Simulation summary

crystal  symmetry  method  result
C18H15Cl6NO5  P1  r2SCAN+rVV10 shifted to the HSE06 gap  static refractive index n(0) 1.77; ε_inf 3.12; refractive index n (λ = 589 nm) 1.81; long-wavelength birefringence 0.332; birefringence (λ = 589 nm) 0.381; Abbe coefficient 24
K3At2Cl  P-3m1  r2SCAN shifted to the HSE06 gap with spin–orbit coupling  static refractive index n(0) 1.78; ε_inf 3.17; refractive index n (λ = 589 nm) 1.84; long-wavelength birefringence 0.009; birefringence (λ = 589 nm) 0.008; Abbe coefficient 17
Rb2MgBr3Cl  Immm  r2SCAN+rVV10 shifted to the HSE06 gap  static refractive index n(0) 1.69; ε_inf 2.87; refractive index n (λ = 589 nm) 1.72; long-wavelength birefringence 0.020; birefringence (λ = 589 nm) 0.022; Abbe coefficient 39
CsTl(SeO4)2  R-3  r2SCAN shifted to the HSE06 gap  static refractive index n(0) 1.76; ε_inf 3.09; refractive index n (λ = 589 nm) 1.79; long-wavelength birefringence 0.013; birefringence (λ = 589 nm) 0.017; Abbe coefficient 30
RbICl4  I4/mcm  r2SCAN+rVV10 shifted to the HSE06 gap  static refractive index n(0) 1.96; ε_inf 3.82; refractive index n (λ = 589 nm) 2.05; long-wavelength birefringence 0.251; birefringence (λ = 589 nm) 0.301; Abbe coefficient 13
K2As  R-3m  r2SCAN+rVV10 shifted to the HSE06 gap  static refractive index n(0) 2.57; ε_inf 6.63; refractive index n (λ = 589 nm) 2.65; long-wavelength birefringence 0.216; birefringence (λ = 589 nm) 1.136; direct optical absorption onset E_onset at 1 μm⁻¹ 0.68 eV
Sr3HfV2O9  C2  r2SCAN+U shifted to the HSE06 gap  static refractive index n(0) 2.20; ε_inf 4.86; refractive index n (λ = 589 nm) 2.33; long-wavelength birefringence 0.072; birefringence (λ = 589 nm) 0.099; direct optical absorption onset E_onset at 1 μm⁻¹ 2.95 eV
BaCa2In6O12  P-6  r2SCAN shifted to the HSE06 gap  static refractive index n(0) 1.99; ε_inf 3.95; refractive index n (λ = 589 nm) 2.03; long-wavelength birefringence 0.020; birefringence (λ = 589 nm) 0.019; Abbe coefficient 29
Cs3Ag3Ta2S8  C2  r2SCAN+rVV10 shifted to the HSE06 gap  static refractive index n(0) 2.17; ε_inf 4.71; refractive index n (λ = 589 nm) 2.28; long-wavelength birefringence 0.088; birefringence (λ = 589 nm) 0.100; Abbe coefficient 13
CaZnOSe  Cmc21  r2SCAN shifted to the HSE06 gap  static refractive index n(0) 2.15; ε_inf 4.64; refractive index n (λ = 589 nm) 2.24; long-wavelength birefringence 0.119; birefringence (λ = 589 nm) 0.145; Abbe coefficient 18
weberite lead pyroantimonate  Ima2  r2SCAN shifted to the HSE06 gap  static refractive index n(0) 2.17; ε_inf 4.69; refractive index n (λ = 589 nm) 2.24; long-wavelength birefringence 0.031; birefringence (λ = 589 nm) 0.036; Abbe coefficient 20
CsAgTiCl6  P312  r2SCAN+rVV10 shifted to the HSE06 gap  static refractive index n(0) 1.84; ε_inf 3.37; refractive index n (λ = 589 nm) 1.99; long-wavelength birefringence 0.093; birefringence (λ = 589 nm) 0.213; direct optical absorption onset E_onset at 1 μm⁻¹ 2.52 eV
Li4Br3F  Pmn21  r2SCAN shifted to the HSE06 gap  static refractive index n(0) 1.66; ε_inf 2.74; refractive index n (λ = 589 nm) 1.68; long-wavelength birefringence 0.012; birefringence (λ = 589 nm) 0.013; Abbe coefficient 41
K6PbF8  R-3  r2SCAN shifted to the HSE06 gap  static refractive index n(0) 1.49; ε_inf 2.23; refractive index n (λ = 589 nm) 1.51; long-wavelength birefringence 0.002; birefringence (λ = 589 nm) 0.002; Abbe coefficient 51
C3H6P2O3  Pmn21  r2SCAN+rVV10 shifted to the HSE06 gap  static refractive index n(0) 1.70; ε_inf 2.88; refractive index n (λ = 589 nm) 1.72; long-wavelength birefringence 0.026; birefringence (λ = 589 nm) 0.026; Abbe coefficient 43
Fe2O(SO4)2  C2/m  r2SCAN+U shifted to the HSE06 gap  static refractive index n(0) 1.83; ε_inf 3.35; refractive index n (λ = 589 nm) 1.89; long-wavelength birefringence 0.055; birefringence (λ = 589 nm) 0.065; Abbe coefficient 19
NpPuO5  C2/c  r2SCAN shifted to the HSE06 gap  static refractive index n(0) 2.19; ε_inf 4.79; refractive index n (λ = 589 nm) 2.36; long-wavelength birefringence 0.197; birefringence (λ = 589 nm) 0.366; direct optical absorption onset E_onset at 1 μm⁻¹ 2.46 eV
Cs2RbSmF6  P21/c  r2SCAN shifted to the HSE06 gap  static refractive index n(0) 1.47; ε_inf 2.15; refractive index n (λ = 589 nm) 1.47; long-wavelength birefringence 0.002; birefringence (λ = 589 nm) 0.002; Abbe coefficient 85
Ba2In5P5  Pnma  r2SCAN+rVV10 shifted to the HSE06 gap  static refractive index n(0) 3.36; ε_inf 11.3; refractive index n (λ = 589 nm) 4.07; long-wavelength birefringence 0.115; birefringence (λ = 589 nm) 0.464; direct optical absorption onset E_onset at 1 μm⁻¹ 1.22 eV
beryllium phosphinate (Be(H2PO2)2)  P41212  r2SCAN+rVV10 shifted to the HSE06 gap  static refractive index n(0) 1.58; ε_inf 2.49; refractive index n (λ = 589 nm) 1.59; long-wavelength birefringence 0.018; birefringence (λ = 589 nm) 0.019; Abbe coefficient 64
Cu2MgSiSe4  Pmn21  r2SCAN shifted to the HSE06 gap  static refractive index n(0) 2.55; ε_inf 6.53; refractive index n (λ = 589 nm) 2.80; long-wavelength birefringence 0.074; birefringence (λ = 589 nm) 0.062; direct optical absorption onset E_onset at 1 μm⁻¹ 2.30 eV
Cs2KBi2Cl9  P321  r2SCAN+rVV10 shifted to the HSE06 gap  static refractive index n(0) 1.88; ε_inf 3.54; refractive index n (λ = 589 nm) 1.95; long-wavelength birefringence 0.001; birefringence (λ = 589 nm) 0.000; Abbe coefficient 19
C10H14Cl4N4Zn  C2/c  r2SCAN+rVV10 shifted to the HSE06 gap  static refractive index n(0) 1.75; ε_inf 3.06; refractive index n (λ = 589 nm) 1.79; long-wavelength birefringence 0.220; birefringence (λ = 589 nm) 0.242; Abbe coefficient 22
RbNa3Ga4Se6  C2/m  r2SCAN+rVV10 shifted to the HSE06 gap  static refractive index n(0) 2.41; ε_inf 5.82; refractive index n (λ = 589 nm) 2.65; long-wavelength birefringence 0.086; birefringence (λ = 589 nm) 0.103; direct optical absorption onset E_onset at 1 μm⁻¹ 2.25 eV
LiFeV(PO4)2F2  P1  r2SCAN+U shifted to the HSE06 gap  static refractive index n(0) 1.83; ε_inf 3.34; refractive index n (λ = 589 nm) 1.89; long-wavelength birefringence 0.273; birefringence (λ = 589 nm) 0.344; Abbe coefficient 16
KNa4SbO5  C2/m  r2SCAN shifted to the HSE06 gap  static refractive index n(0) 1.68; ε_inf 2.82; refractive index n (λ = 589 nm) 1.72; long-wavelength birefringence 0.045; birefringence (λ = 589 nm) 0.052; Abbe coefficient 20
V4O3F9  C2  r2SCAN+U shifted to the HSE06 gap  static refractive index n(0) 2.03; ε_inf 4.13; refractive index n (λ = 589 nm) 1.95; long-wavelength birefringence 0.249; birefringence (λ = 589 nm) 0.780; direct optical absorption onset E_onset at 1 μm⁻¹ 2.03 eV
InGaGeF6  P3m1  r2SCAN+rVV10 shifted to the HSE06 gap  static refractive index n(0) 1.70; ε_inf 2.89; refractive index n (λ = 589 nm) 1.74; long-wavelength birefringence 0.042; birefringence (λ = 589 nm) 0.051; Abbe coefficient 21
Cs3I2Cl  P-3m1  r2SCAN+rVV10 shifted to the HSE06 gap  static refractive index n(0) 1.67; ε_inf 2.80; refractive index n (λ = 589 nm) 1.71; long-wavelength birefringence 0.007; birefringence (λ = 589 nm) 0.008; Abbe coefficient 30
KLi6TaO6  R-3m  r2SCAN shifted to the HSE06 gap  static refractive index n(0) 1.78; ε_inf 3.16; refractive index n (λ = 589 nm) 1.80; long-wavelength birefringence 0.035; birefringence (λ = 589 nm) 0.038; Abbe coefficient 44
K3PbCd2F9  P-3m1  r2SCAN shifted to the HSE06 gap  static refractive index n(0) 1.53; ε_inf 2.33; refractive index n (λ = 589 nm) 1.55; long-wavelength birefringence 0.016; birefringence (λ = 589 nm) 0.015; Abbe coefficient 38
C2H5O6P  P21/c  r2SCAN+rVV10 shifted to the HSE06 gap  static refractive index n(0) 1.54; ε_inf 2.37; refractive index n (λ = 589 nm) 1.55; long-wavelength birefringence 0.046; birefringence (λ = 589 nm) 0.047; Abbe coefficient 78